We ran rev-vdW-DF2 on a parallel bilayer of InSe in AbbA AbbA stacking (under a vertical pressure of 8 GPa, sites lettered from the bottom, anions in capitals) (remark: not checked against measurements; sensitive to the choice of valence shells) and found that its energy (enthalpy) relative to AbbA BccB stacking is 625.18 meV per unit cell and its vertical separation between the closest atomic planes of neighboring layers is 3.120 Å.